crystal  space group  case  theory  substitution energy [eV]
TiNb2Si6 (titanium niobium silicide)  C222  In dopant on a Si site (next to 4 Nb, 9 Si and 1 Ti), site fraction 1/24  PBEsol  1.9